Computed values

Task: estimate the r2SCAN shifted to the HSE06 gap result for V2KIO8 (space group C2/m, #12).
Answer: refractive index for 589 nm light polarised at an angle of 39° to the a-axis 2.21, RI at 589 nm (36° from the c axis) 2.33 and refractive index along the b axis at 589 nm 2.42

Q: What does r2SCAN shifted to the HSE06 gap give for Sn2ScCuS5 (space group Cmc21, #36)?
A: The RI at 589 nm (along a) is 3.30, the refractive index along the b axis at 589 nm is 3.18 and the real part of the refractive index for E ∥ c at 589 nm is 3.47.

Q: What does r2SCAN shifted to the HSE06 gap give for GaRbAs2O7 (space group P-1, #2)?
A: The real part of the refractive index at 589 nm with the electric field 46° off the b axis is 1.71, the refractive index for 589 nm light polarised at an angle of 29° to the a-axis is 1.72 and the real part of the refractive index at 589 nm with the electric field 47° off the b axis is 1.74.

Task: estimate the r2SCAN shifted to the HSE06 gap result for La2CuSbS5 (space group Cmc21).
Answer: RI at 589 nm (along a) 3.40, refractive index along the b axis at 589 nm 2.98 and real part of the refractive index for E ∥ c at 589 nm 3.03